Relaxed structures from a DFT study of interstitial Be at the Ga core of the 90° Shockley partial in GaAs (F-43m)

They can include metastable forms and reference structures, such as a clean host or a free molecule. Learned potentials proposed many of the starting structures, and made any amorphous part.

The defect in the dipole's cell (As288BeGa288, charge +3, net moment 1 μB), relaxed in r2SCAN:
577
Lattice="19.6274 -19.6999 0.0151 21.968 19.6999 -0.0305 0 0 16.0337" pbc="T T T"
As 15.674 -13.53 0.011
Ga 17.992 -12.706 0.01
Ga 24.89 -12.66 0.009
As 10.977 -10.257 0.021
As 17.964 -10.245 0.01
As 24.873 -10.223 0.008
Ga 13.313 -9.437 0.009
Ga 20.282 -9.43 0.009
Ga 27.178 -9.432 0.006
As 20.322 -6.971 0.011
As 27.2 -6.988 0.01
Ga 15.702 -6.153 0.01
Ga 29.503 -6.198 0.026
Ga 8.605 -6.113 0.01
Ga 22.639 -6.148 0.009
As 15.832 -3.69 0.01
As 22.764 -3.689 0.005
As 29.56 -3.743 0.017
As 8.53 -3.64 0.001
Ga 3.824 -2.858 0.001
Ga 18.196 -2.873 0.011
Ga 25.086 -2.863 -0.001
As 18.547 -0.428 0.014
Ga 20.872 0.432 -0.006
Ga 8.02 0.484 0.002
As 35.441 2.827 0.001
As 21.152 2.878 0.006
As 14.323 3.032 0.016
Ga 23.487 3.717 0
Ga 37.751 3.713 -0.017
Ga 16.647 3.756 0.012
As 30.601 6.103 0.031
As 16.708 6.189 0.019
As 23.589 6.171 0.002
Ga 12.142 7.011 0.002
Ga 19.012 6.998 0.006
Ga 25.92 6.983 0.004
Ga 32.936 6.953 -0.001
As 12.136 9.43 0.003
As 19.026 9.443 0.008
As 25.953 9.446 -0.002
Ga 14.435 10.218 0.037
Ga 21.326 10.272 -0.004
Ga 28.278 10.266 0.008
As 21.286 12.727 -0.01
As 28.256 12.738 -0.01
Ga 16.69 13.47 -0.006
Ga 23.59 13.552 -0.016
Ga 18.847 16.802 -0.024
Ga 30.588 3.618 0.086
As 14.405 12.652 0.075
Ga 31.87 -3.015 0.218
Ga 13.984 0.64 0.227
As 32.425 -0.626 0.723
Ga 11.555 0.638 1.604
As 34.717 -0.617 1.736
As 12.244 -3.604 1.9
Ga 24.345 0.43 1.934
Ga 39.281 0.436 1.946
As 21.981 19.281 1.936
As 16.978 -16.813 2.003
Ga 19.278 -15.979 2.004
As 19.164 -13.528 2.008
As 26.039 -13.489 1.994
Ga 14.467 -12.75 2.018
Ga 21.465 -12.706 2.006
As 14.465 -10.269 2.02
As 21.433 -10.253 2.01
As 28.307 -10.256 2.005
Ga 30.612 -9.494 2.015
Ga 9.813 -9.401 2.029
Ga 16.797 -9.438 2.018
Ga 23.732 -9.422 2.014
As 30.604 -7.073 2.017
As 16.841 -6.968 2.025
As 23.765 -6.973 2.013
As 9.824 -6.904 2.014
Ga 19.178 -6.156 2.018
Ga 26.072 -6.174 2.012
Ga 12.176 -6.09 1.967
As 5.033 -3.663 2.016
As 19.311 -3.695 2.023
As 26.165 -3.718 2.006
Ga 35.102 -3.034 2.007
Ga 21.65 -2.856 2.007
Ga 28.469 -2.933 2.019
Ga 7.353 -2.792 2.036
Ga 14.669 -2.849 1.993
As 28.788 -0.477 1.952
As 21.991 -0.41 1.984
Ga 4.654 0.437 2.011
Ga 17.492 0.436 2.015
As 4.238 2.881 1.99
As 17.716 2.882 2.016
As 24.645 2.876 1.991
As 10.972 2.981 1.965
Ga 34.151 3.572 2.006
Ga 20.033 3.712 2.008
Ga 27.017 3.673 2
Ga 6.48 3.78 1.969
Ga 13.226 3.853 2.023
As 27.091 6.142 2.001
As 34.098 6.073 1.994
As 20.133 6.163 2.01
As 13.276 6.261 2.023
Ga 29.438 6.942 2.04
Ga 8.697 7.018 1.972
Ga 15.586 7.003 2.025
Ga 22.445 6.996 2.006
As 15.586 9.432 2.035
As 29.461 9.431 2.013
As 22.476 9.452 2.003
Ga 17.878 10.251 2.013
Ga 24.792 10.277 2
As 17.835 12.695 2.009
As 24.765 12.739 1.992
Ga 20.121 13.531 1.994
Ga 27.082 13.572 1.996
As 20.009 15.984 1.978
Ga 22.288 16.823 1.967
Ga 32.889 -6.297 2.121
As 15.167 -0.417 2.072
As 7.056 -0.329 2.099
As 31.707 2.77 2.138
As 32.851 -3.869 2.243
Ga 31.033 0.396 2.456
As 11.828 -0.412 3.801
As 38.07 -0.429 3.885
Ga 27.648 0.407 3.907
Ga 35.686 0.416 3.867
As 20.428 -16.819 4.005
Ga 22.71 -15.981 4.005
As 15.671 -13.542 4.016
As 22.608 -13.535 4.01
Ga 17.99 -12.714 4.011
Ga 24.892 -12.703 4.009
As 10.979 -10.266 4.026
As 17.966 -10.255 4.017
As 24.858 -10.264 4.014
Ga 27.156 -9.478 4.014
Ga 13.302 -9.402 4.016
Ga 20.283 -9.436 4.014
As 20.324 -6.979 4.018
As 27.157 -7.046 4.017
As 13.325 -6.91 4.005
Ga 29.465 -6.332 4.022
Ga 15.681 -6.125 4.026
Ga 22.637 -6.148 4.014
Ga 8.666 -6.02 4.024
As 29.458 -3.919 4.008
As 36.235 -3.765 4.029
As 15.786 -3.653 4.036
As 22.759 -3.693 4.011
As 8.687 -3.501 4.019
Ga 3.778 -2.875 4.001
Ga 18.171 -2.856 4.022
Ga 25.077 -2.875 4.006
Ga 11.169 -2.809 3.951
As 3.437 -0.419 3.953
As 18.537 -0.41 4.044
As 25.349 -0.422 3.98
Ga 1.114 0.429 3.959
Ga 20.892 0.431 4.007
As 28.151 2.829 4.027
As 14.305 2.896 3.994
As 21.163 2.88 4.006
As 35.411 2.858 3.991
As 7.568 3.016 3.996
Ga 16.608 3.711 4.022
Ga 23.499 3.71 3.997
Ga 37.747 3.701 3.971
Ga 9.843 3.832 3.996
As 16.692 6.156 4.025
As 23.601 6.17 4.003
As 9.848 6.25 3.977
Ga 32.938 6.939 4.008
Ga 12.136 7.043 4.021
Ga 18.996 6.977 4.014
Ga 25.932 6.99 4.003
As 19.016 9.424 4.012
As 12.129 9.46 4.022
As 25.97 9.46 4
Ga 14.442 10.206 4.046
Ga 21.315 10.258 4.007
Ga 28.3 10.295 4.008
As 21.273 12.711 3.999
As 28.302 12.783 3.995
Ga 16.689 13.487 4.02
Ga 23.573 13.535 3.991
As 23.453 15.989 3.976
Ga 18.848 16.821 3.972
Ga 14.107 0.442 4.083
Ga 30.572 3.61 4.134
As 30.596 6.096 4.072
As 14.422 12.63 4.084
Ga 31.667 -3.044 4.248
Ga 8.019 0.624 4.207
As 31.153 -0.64 4.774
Ga 10.23 0.591 5.312
As 28.851 -0.623 5.766
As 34.78 -0.48 5.921
Ga 39.221 0.421 5.901
As 21.937 19.28 5.912
As 16.947 -16.824 6.008
Ga 19.253 -15.988 6.006
As 19.149 -13.535 6.017
As 26.028 -13.488 6.028
Ga 14.504 -12.703 6.023
Ga 21.451 -12.712 6.014
As 21.423 -10.259 6.02
As 28.307 -10.26 6.023
As 14.48 -10.232 6.019
Ga 30.607 -9.48 6.046
Ga 9.815 -9.406 6.029
Ga 16.811 -9.424 6.021
Ga 23.722 -9.431 6.014
As 30.602 -7.054 6.049
As 16.85 -6.961 6.021
As 23.751 -6.986 6.02
As 9.825 -6.91 6.025
Ga 19.185 -6.151 6.02
Ga 26.059 -6.204 6.022
Ga 12.172 -6.076 6.029
As 26.127 -3.758 6.019
As 4.984 -3.706 6.002
As 19.315 -3.692 6.019
As 12.233 -3.577 6.042
Ga 28.425 -3.027 5.992
Ga 21.654 -2.857 6.016
Ga 35.078 -2.943 6.017
Ga 7.284 -2.826 5.989
As 6.703 -0.409 5.984
As 21.978 -0.41 6.019
Ga 4.422 0.426 5.998
Ga 24.305 0.442 6
As 4.202 2.885 6
As 10.951 2.893 5.963
As 17.724 2.879 6.022
As 24.622 2.885 6.012
Ga 20.043 3.705 6.012
Ga 26.981 3.7 6.004
Ga 34.233 3.689 6.036
Ga 6.449 3.781 6.003
Ga 13.234 3.754 5.99
As 13.259 6.187 6.005
As 20.134 6.159 6.016
As 27.078 6.16 6.015
As 34.152 6.152 6.01
Ga 8.694 7.008 5.992
Ga 15.566 6.977 6.027
Ga 22.447 6.984 6.009
Ga 29.422 6.968 6.049
As 15.575 9.411 6.047
As 22.471 9.44 6.009
As 29.455 9.446 6.02
Ga 17.872 10.229 6.016
Ga 24.786 10.256 6.004
As 17.836 12.67 6.012
As 24.746 12.715 5.995
Ga 20.114 13.53 6
Ga 27.059 13.537 5.991
As 19.996 15.985 5.983
Ga 22.274 16.823 5.975
Ga 32.898 -6.289 6.099
Ga 14.655 -2.819 6.068
As 15.066 -0.371 6.142
Ga 17.428 0.433 6.059
As 32.866 -3.857 6.176
As 31.908 2.823 6.152
Ga 32.554 0.442 6.459
As 10.027 -0.467 7.628
As 25.505 -0.42 7.941
Ga 27.901 0.42 7.9
Ga 35.93 0.39 7.879
Ga 9.795 3.771 7.92
As 20.404 -16.821 8.012
Ga 22.683 -15.977 8.009
As 15.675 -13.532 8.028
As 22.603 -13.526 8.018
Ga 17.993 -12.707 8.027
Ga 24.877 -12.655 8.01
As 10.979 -10.256 8.038
As 17.965 -10.246 8.029
As 24.868 -10.22 8.021
Ga 13.308 -9.417 8.029
Ga 20.282 -9.429 8.026
Ga 27.176 -9.438 8.024
As 20.321 -6.97 8.029
As 27.2 -6.992 8.029
As 13.348 -6.934 8.019
Ga 29.503 -6.198 8.044
Ga 8.584 -6.144 8.026
Ga 15.7 -6.147 8.031
Ga 22.638 -6.146 8.026
As 36.225 -3.795 8.005
As 8.485 -3.678 8.012
As 15.831 -3.684 8.035
As 22.763 -3.687 8.023
As 29.561 -3.743 8.035
Ga 3.778 -2.882 8.01
Ga 18.198 -2.867 8.03
Ga 25.085 -2.861 8.016
Ga 10.811 -2.838 7.956
As 3.341 -0.437 7.991
As 18.549 -0.422 8.038
As 38.228 -0.436 7.956
Ga 1.026 0.417 7.984
Ga 7.742 0.434 7.988
Ga 20.872 0.432 8.017
As 35.441 2.825 8.018
As 7.566 2.897 7.994
As 21.152 2.878 8.023
As 28.186 2.858 7.985
As 14.415 3.073 8.016
Ga 23.486 3.714 8.017
Ga 37.749 3.71 8
Ga 16.712 3.801 8.03
As 30.601 6.104 8.047
As 9.839 6.195 7.995
As 16.728 6.219 8.032
As 23.587 6.166 8.019
Ga 12.138 6.982 8.01
Ga 19.027 7.013 8.023
Ga 25.917 6.976 8.021
Ga 32.938 6.953 8.016
As 12.13 9.408 8.02
As 25.946 9.435 8.015
As 19.027 9.45 8.025
Ga 28.271 10.25 8.025
Ga 21.325 10.269 8.013
As 21.273 12.72 8.006
As 28.237 12.716 8.005
Ga 16.686 13.465 8.011
Ga 23.573 13.535 7.999
As 23.45 15.988 7.984
Ga 18.845 16.8 7.993
Ga 14.147 0.682 8.146
Ga 30.588 3.618 8.102
Ga 14.429 10.208 8.053
As 14.401 12.644 8.092
Ga 31.872 -3.016 8.236
Ga 11.769 0.831 8.561
As 32.431 -0.627 8.741
As 34.723 -0.619 9.755
As 12.216 -3.536 9.937
As 10.962 2.904 9.932
As 16.973 -16.817 10.025
Ga 19.271 -15.98 10.025
As 19.161 -13.529 10.028
As 26.016 -13.475 10.003
Ga 14.467 -12.749 10.034
Ga 21.46 -12.704 10.026
As 14.465 -10.265 10.032
As 21.432 -10.252 10.028
As 28.305 -10.269 10.025
Ga 30.61 -9.503 10.029
Ga 9.815 -9.403 10.045
Ga 16.797 -9.436 10.036
Ga 23.73 -9.422 10.03
As 30.603 -7.08 10.033
As 16.841 -6.965 10.044
As 23.765 -6.973 10.029
As 9.824 -6.905 10.027
Ga 19.178 -6.153 10.036
Ga 26.071 -6.172 10.027
Ga 12.165 -6.048 9.991
As 4.983 -3.702 10.029
As 19.31 -3.692 10.042
As 26.165 -3.717 10.021
Ga 35.104 -3.037 10.026
Ga 21.649 -2.855 10.026
Ga 28.469 -2.931 10.034
Ga 7.292 -2.849 10.039
Ga 14.665 -2.819 10.008
As 28.789 -0.475 9.968
As 6.733 -0.421 9.999
As 21.984 -0.408 10.009
Ga 4.429 0.422 9.982
Ga 17.488 0.428 10.05
Ga 24.34 0.431 9.956
Ga 39.267 0.431 9.984
As 4.193 2.882 9.995
As 17.729 2.879 10.038
As 24.643 2.876 10.011
Ga 34.153 3.572 10.024
Ga 20.041 3.709 10.032
Ga 27.016 3.672 10.018
Ga 6.428 3.801 9.96
Ga 13.277 3.793 10.04
As 27.09 6.141 10.02
As 34.099 6.073 10.011
As 13.257 6.214 10.035
As 20.134 6.161 10.028
Ga 8.685 7.001 9.988
Ga 15.574 6.982 10.04
Ga 22.444 6.99 10.024
As 22.47 9.444 10.021
As 29.461 9.429 10.03
Ga 17.87 10.241 10.031
Ga 24.784 10.262 10.018
As 17.828 12.687 10.027
As 24.745 12.72 10.008
Ga 20.114 13.524 10.014
Ga 27.058 13.54 10.011
As 19.999 15.977 9.998
Ga 22.277 16.818 9.991
As 21.96 19.277 9.992
Ga 32.889 -6.301 10.138
As 15.163 -0.389 10.072
Ga 29.438 6.94 10.058
As 15.575 9.415 10.052
As 31.708 2.771 10.155
As 32.852 -3.872 10.26
Ga 31.034 0.397 10.47
Ga 10.107 0.79 11.06
As 38.07 -0.43 11.925
Ga 27.649 0.407 11.924
Ga 35.686 0.416 11.893
Ga 7.816 0.66 11.873
As 20.427 -16.82 12.029
Ga 22.708 -15.98 12.028
As 15.671 -13.542 12.032
As 22.605 -13.535 12.032
Ga 17.991 -12.715 12.031
Ga 24.886 -12.7 12.032
As 10.979 -10.265 12.043
As 17.967 -10.256 12.034
As 24.857 -10.261 12.032
Ga 27.154 -9.476 12.028
Ga 13.302 -9.399 12.026
Ga 20.283 -9.436 12.033
As 20.325 -6.979 12.034
As 27.157 -7.045 12.031
As 13.323 -6.905 12.015
Ga 29.465 -6.332 12.036
Ga 15.678 -6.114 12.041
Ga 22.638 -6.149 12.032
Ga 8.662 -6.034 12.031
As 29.458 -3.919 12.022
As 36.234 -3.768 12.05
As 22.76 -3.695 12.028
As 8.672 -3.513 12.018
Ga 3.778 -2.877 12.029
Ga 18.167 -2.851 12.04
Ga 25.076 -2.874 12.022
Ga 11.139 -2.821 12.033
As 3.441 -0.419 12.035
As 25.35 -0.422 11.997
Ga 1.114 0.427 12.018
Ga 20.881 0.431 12.037
As 28.151 2.829 12.045
As 14.313 2.905 12.042
As 21.162 2.878 12.032
As 35.412 2.858 12.011
As 7.513 3.065 11.998
Ga 16.623 3.715 12.04
Ga 23.498 3.709 12.02
Ga 37.748 3.7 11.992
As 9.852 6.242 11.999
As 16.69 6.157 12.043
As 23.6 6.169 12.023
Ga 32.939 6.939 12.025
Ga 12.146 7.032 12.037
Ga 18.996 6.977 12.03
Ga 25.931 6.988 12.022
As 19.014 9.423 12.03
As 12.127 9.451 12.036
As 25.969 9.458 12.018
Ga 21.314 10.257 12.025
Ga 28.299 10.291 12.026
As 21.272 12.711 12.018
As 28.297 12.779 12.01
Ga 16.688 13.484 12.039
Ga 23.572 13.534 12.011
As 23.453 15.989 11.998
Ga 18.848 16.819 11.996
As 15.778 -3.638 12.051
As 18.521 -0.406 12.083
Ga 14.107 0.465 12.076
Ga 9.807 3.83 12.066
As 30.596 6.097 12.09
Ga 14.44 10.2 12.064
As 14.421 12.625 12.102
As 11.81 -0.421 12.167
Ga 30.572 3.61 12.151
Ga 31.667 -3.044 12.263
As 31.152 -0.64 12.788
As 28.852 -0.624 13.781
As 34.773 -0.481 13.94
Ga 39.238 0.424 13.939
As 16.955 -16.821 14.03
Ga 19.264 -15.989 14.032
As 19.153 -13.536 14.038
As 26.037 -13.475 14.049
Ga 14.504 -12.705 14.036
Ga 21.456 -12.714 14.039
As 21.425 -10.261 14.039
As 28.309 -10.25 14.034
As 14.481 -10.236 14.028
Ga 9.813 -9.406 14.046
Ga 16.81 -9.424 14.035
Ga 23.723 -9.434 14.036
As 16.85 -6.96 14.032
As 23.752 -6.988 14.037
As 9.823 -6.91 14.04
Ga 19.185 -6.151 14.036
Ga 26.058 -6.204 14.037
As 26.127 -3.758 14.034
As 5.022 -3.674 14.021
As 19.315 -3.694 14.033
Ga 28.425 -3.028 14.007
Ga 21.654 -2.859 14.033
Ga 35.077 -2.943 14.035
Ga 7.339 -2.813 14.002
As 21.982 -0.413 14.036
As 6.992 -0.348 13.965
Ga 4.61 0.437 14.004
Ga 24.308 0.441 14.018
Be 11.056 0.641 13.974
As 10.947 2.847 13.989
As 4.228 2.883 14.016
As 17.71 2.873 14.048
As 24.624 2.884 14.031
Ga 20.035 3.705 14.035
Ga 26.982 3.7 14.022
Ga 13.2 3.772 14.016
As 13.259 6.198 14.031
As 20.131 6.159 14.034
As 27.079 6.16 14.033
As 34.152 6.152 14.028
Ga 8.7 7.02 14.021
Ga 15.568 6.976 14.048
Ga 22.446 6.988 14.027
As 22.476 9.445 14.026
As 29.454 9.446 14.039
Ga 17.874 10.229 14.035
Ga 24.793 10.268 14.022
As 17.84 12.671 14.031
As 24.762 12.731 14.013
Ga 20.118 13.533 14.02
Ga 27.079 13.56 14.01
As 20.005 15.989 14.004
Ga 22.286 16.827 14.001
As 21.963 19.284 13.972
Ga 30.611 -9.475 14.06
As 30.603 -7.05 14.063
Ga 32.899 -6.287 14.116
Ga 12.177 -6.105 14.052
As 12.243 -3.624 14.075
Ga 14.645 -2.811 14.084
Ga 17.382 0.431 14.097
Ga 34.232 3.69 14.053
Ga 6.458 3.798 14.062
Ga 29.421 6.968 14.067
As 15.576 9.411 14.066
As 32.865 -3.856 14.193
As 14.982 -0.35 14.2
As 31.907 2.824 14.169
Ga 32.548 0.442 14.476
As 10.384 -0.372 15.799
Ga 27.905 0.418 15.916
Ga 35.924 0.393 15.895
As 20.433 -16.82 16.032
Ga 22.716 -15.986 16.039
As 22.618 -13.532 16.038
As 13.358 -6.966 16.032
As 36.227 -3.791 16.022
Ga 10.865 -2.81 15.985
As 3.522 -0.4 16.027
As 25.51 -0.422 15.956
As 38.219 -0.436 15.972
Ga 1.144 0.427 16.006
As 7.638 2.926 16.02
As 28.188 2.856 16.002
Ga 9.886 3.796 15.979
As 9.853 6.218 16.009
As 23.485 16.009 16.002
